DFT results

HSE06+D3 gives CSe2 (Pbcn, orthorhombic) (remark: doubtful) an electron band mass of 1.24 m_0.
DFT (PBEsol) predicts that CsBaTeF (P4/nmm, tetragonal) has an electron band mass of 0.94 m_0.
GLLB-SC gives CsCl-type CsBr (Pm-3m, cubic) an electron band mass of 0.35 m_0.
HSE06+D3 predicts that CClN (Pmmn) (at 3 GPa) has an electron band mass of 0.74 m_0.
mTASK predicts that CdAl4Sb4Se (R3m) has an electron band mass of 0.23 m_0.
r²SCAN+D3(BJ) predicts that C2H2Cl4 (P21/c) (remark: doubtful) has an electron band mass of 6.57 m_0.
DFT (PBEsol) predicts that Zn2HgTe3 (P1, triclinic) (remark: doubtful: the gap is so narrow that the bands may be inverted) has an electron band mass of 0.08 m_0.
rVV10 predicts that C20H16Br2 (P-1, triclinic) (ε_biax = -0.75% in the (001) plane) (remark: doubtful) has an electron band mass of 1.49 m_0.
mBJ gives Ba3As2S8 (P-3m1) an electron band mass of 0.47 m_0.
HSE06+D3(BJ) predicts that C2N4O4Se3 (C2/c, monoclinic) has an electron band mass of 2.01 m_0.
r²SCAN+D3(BJ) gives C14H14Cl2N2O4Pt (C2/c, monoclinic) an electron band mass of 3.86 m_0.
r2SCAN meta-GGA gives Pb4CdS5 (R-3m, rhombohedral) (remark: doubtful) an electron band mass of 0.28 m_0.
DFT-LDA predicts that MgLi2SiSe4 (I-42m, tetragonal) has an electron band mass of 0.21 m_0.
r²SCAN+SOC predicts that InAl2As2Sb (Cm, monoclinic) has an electron band mass of 0.09 m_0.
rVV10 predicts that C6Al2Cl10N2S4 (P-1, triclinic) (at a pressure of 1.5 GPa) (remark: doubtful) has an electron band mass of 1.69 m_0.
HISS predicts that CaGaAsO (P63mc, hexagonal) (under +1.5% shear between [0001] and [1-100]) (remark: doubtful) has an electron band mass of 0.27 m_0.
DFT-LDA predicts that C28H32CdO9 (C2, monoclinic) (at a pressure of 1.5 GPa) has an electron band mass of 2.90 m_0.
DFT-LDA predicts that C18H4I4N4S4 (P-1, triclinic) (remark: doubtful) has an electron band mass of 1.58 m_0.
HSE06 hybrid DFT gives ordered IrSnSe0.5S0.5 (Pc, monoclinic) ((010) in-plane biaxial strain of +2.4%, no out-of-plane cell relaxation) an electron band mass of 2.53 m_0.
DFT-LDA predicts that Ba4Ga6O12S (I-43m) has an electron band mass of 0.39 m_0.
r²SCAN+D3(BJ) gives C10H15N3O8 (P1, triclinic) (at a pressure of 4 GPa) (remark: doubtful) an electron band mass of 5.02 m_0.
r²SCAN+D3(BJ) gives TeSeO4 (C2, monoclinic) an electron band mass of 0.45 m_0.
GAM gives LaMoN3 (P21/m) (-1% biaxial strain in the (001) plane) an electron band mass of 1.22 m_0.
r2SCAN meta-GGA gives InAl2As3 (Imm2, orthorhombic) (uniaxial strain ∥ [001]: +2%, transverse dimensions constant) an electron band mass of 0.09 m_0.
DFT (PBEsol) predicts that Y2CuAgSe4 (Pm, monoclinic) (ε_biax = +2.4% in the (001) plane) has an electron band mass of 0.61 m_0.
rev-vdW-DF2 gives CdAs2S4 (R-3m, rhombohedral) an electron band mass of 0.21 m_0.
HSE06 hybrid DFT gives Mg2ZrPbO6 (R3, rhombohedral) (ε_biax = +2% in the (0001) plane) an electron band mass of 0.55 m_0.
WC predicts that MgZn5S6 (P3m1, trigonal) has an electron band mass of 0.17 m_0.
HSE06+D3(BJ) predicts that C12H16CdN2O8 (C2/m) (at 1.5 GPa) has an electron band mass of 1.91 m_0.
r2SCAN meta-GGA predicts that ordered CdGe0.5Si0.5N2 (I-42m, tetragonal) has an electron band mass of 0.17 m_0.
DFT-LDA gives a freestanding sheet of PbFBr an electron band mass of 0.42 m_0.
HSE06 hybrid DFT predicts that BeZn3Se4 (P-43m) (-1.5% uniaxial strain along [001]) has an electron band mass of 0.16 m_0.